Calculated properties

Al<sub>3</sub>Ni in Pnma / hybrid DFT (HSE06) (remark: not checked against measurements) / ballistic conductance per area (across the (001) plane) 0.485 ×10¹⁵ S/m² / ballistic conductance per area (across the (100) plane) 0.432 ×10¹⁵ S/m² / ballistic conductance per area (across the (010) plane) 0.547 ×10¹⁵ S/m² / ballistic conductance per area (across the (110) plane) 0.497 ×10¹⁵ S/m² / ballistic conductance per area (across the (101) plane) 0.466 ×10¹⁵ S/m² / ballistic conductance per area (across the (011) plane) 0.499 ×10¹⁵ S/m²
clean (0001) surface of ruthenium, reaction Ru(EtCp)2 → C14H17Ru* + H* (by C-H scission; Ru(EtCp)2 = bis(ethylcyclopentadienyl)ruthenium) at a full inhibitor layer of ethanethiol (bound by EtSH → C2H5S* + ½ H2; 6.3 per nm²), less one molecule per cell,, 1.57 nm² supercell / rev-vdW-DF2//r²SCAN+rVV10 (remark: not checked against measurements) / reaction energy (from the separated reactants to the adsorbed products) 0.28 eV
single Ti atom on free-standing graphene with a V_C monovacancy, 6% biaxial tensile strain, adsorbed state, 71-atom supercell of the sheet / r²SCAN+rVV10 / work function (on the atom's side) 4.18 eV
pristine (111) facet of Cu, ordered monolayer of the thiol C12H26S (R-SH → RS* + ½ H2, R = dodecyl), molecular coverage 4.55 nm⁻², 1 per periodic cell / rev-vdW-DF2 (remark: without the metal adatoms that real thiolates bind) / number of gauche bonds in the tails 0 per cell / mean number of bonds to the surface 2 per molecule / mean bond length from the molecule's S to the surface's Cu 2.29 Å
gas-phase ion-pair formation e⁻ + AlMeEt → AlEt⁺ + CH3⁻ + e⁻ / ωB97M-V//ωB97X-D3(BJ) (remark: not checked against measurements) / thermochemical threshold energy at 0 K 9.19 eV
Hhfac adsorbed on Rh(211), Hhfac: hexafluoroacetylacetone (enol) / r²SCAN+rVV10//rev-vdW-DF2 (remark: the same calculation in rev-vdW-DF2 missed its lab check; the slab's lower magnetic state isn't used) / adsorption energy (negative if bound) -2.77 eV / formation energy (against H2O(g), CH4(g), HF(g) and H2(g)) 7.79 eV
an O vacancy with added 2 H near the interface of amorphous Al2O3 on amorphous InGaZn4O7, 1.0 Å into the amorphous InGaZn4O7 from interface 1 / hybrid DFT (HSE06) (remark: one site in one model; a metastable level; this method missed its lab check) / transition level above valence band of amorphous InGaZn4O7 (+1/0) 1.06 eV
amorphous In-Ga-Zn-O (In:Ga:Zn = 3:1:1), O atom (bonded to 3 In and 1 Zn; 3.09 Å from the defect) at an O vacancy holding one H (charge -1; as H on metal; the missing O was bonded to 2 In and 1 Zn; nearest metals Ga at 1.1 Å, Zn at 1.8 Å, Zn at 2.0 Å, In at 3.3 Å and Zn at 3.4 Å) / HSE06 on r²SCAN geometries (remark: such values missed their lab check; a learned potential made the glass; it may ionize in a larger cell; metals trap two of the electrons, and in HSE06 such forms are almost never as stable as charge +1) / quadrupole coupling C_Q of ¹⁷O 3.39 MHz
Ta_Pd in Pd(111) (site depth 4.5 Å) / BEEF-vdW on rescaled rev-vdW-DF2 geometries (remark: the same calculation in rev-vdW-DF2 missed its lab check on pure metals) / substitution energy (Ta taken from solid Ta, Pd returned to solid Pd) -2.93 eV
V<sub>2</sub>N in P-31m, Cu<sub>V</sub> center / optB86b-vdW on r²SCAN geometries (remark: not checked against measurements) / solution energy (against bulk Cu and bulk V) 2.75 eV
4H-SiC in P6<sub>3</sub>mc, Co<sub>i</sub> center, total magnetic moment 2 μB for q = +1 and 1 μB for q = 0, metastable configuration at q = 0 / HSE06 + one-dimensional multiphonon theory (remark: one charge is never the lowest (negative U); a lower electronic state was found; the carrier changes its orbital on the way; one vibration describes it poorly; other routes probably dominate; such values missed their lab check badly, and real capture can be far faster) / direct multiphonon capture cross-section at 300 K (electron capture at charge +1) 8.4e-15 cm² / direct multiphonon capture cross-section at 150 K (electron capture at charge +1) 9.8e-15 cm² / direct multiphonon capture cross-section at 450 K (electron capture at charge +1) 6.9e-15 cm² / direct multiphonon capture coefficient at 300 K (electron capture at charge +1) 1.7e-07 cm³/s / activation energy of the capture cross-section near 300 K (electron capture at charge +1) -0.01 eV
3C-GaP, N<sub>P</sub>–H<sub>i</sub>, lowest-energy configuration for each charge state / DD-r²SCAN (remark: not checked against measurements) / lowest principal value of the elastic dipole (positive if it expands the crystal) (charge 0) -8.6 eV / middle principal value of the elastic dipole (positive if it expands the crystal) (charge 0) -8.6 eV / highest principal value of the elastic dipole (positive if it expands the crystal) (charge 0) 6.1 eV
pristine tungsten (110) substrate, surface W atom (bonded to H and 10 W; level with the adsorbate-free surface's top heavy atom) beside reacted SiH3(NiPr2) (split into C6H16NSi (on W) and H (on W)), surface coverage 0.88 nm⁻² / PBEsol ΔSCF on r²SCAN+rVV10 geometries (remark: its lab check passed, but had no case like this; other products may be lower) / core-level W 4f7/2 binding energy (from the Fermi level, calibrated to one measured line) 31.18 eV / core-level W 4f7/2 binding-energy shift (relative to the substrate's own line) -0.21 eV
amorphous In-Ga-Zn-O (In:Ga:Zn = 5:1:6), Zn atom (bonded to 4 O; 3.81 Å from the defect) at an O vacancy (charge +2; the missing O was bonded to 1 In, 1 Ga and 2 Zn; nearest metals Zn at 2.0 Å, Ga at 2.1 Å, In at 2.3 Å, Zn at 2.8 Å and Zn at 3.0 Å) / DFT (r2SCAN) (remark: such values missed their lab check; a learned potential made the glass; the sign means little, as η is near 1) / quadrupole coupling C_Q of ⁶⁷Zn -21.5 MHz / field-gradient asymmetry η 0.95
bare, unpassivated (110) NiAl, F atom (bonded to Si, and to Al of the surface; one of 2 alike) of intact adsorbed SiF4, surface coverage 1.08 nm⁻² / PBEsol ΔSCF on r²SCAN+rVV10 geometries (remark: not checked against measurements; partly dissociated, with a bond stretched by over 18%) / core-level F 1s binding-energy shift (relative to F bonded to Si in gaseous SiF4, after adding the adsorbate-free surface's work function) -4.63 eV
an antiparallel bilayer of ZrSe2 in AbC AcB stacking, at -2% biaxial strain, sites lettered from the bottom, anions in capitals / rev-vdW-DF2 (remark: not checked against measurements; rough, as the gap is nearly or fully closed; sensitive to the choice of valence shells) / interlayer spacing between the facing atomic planes 3.064 Å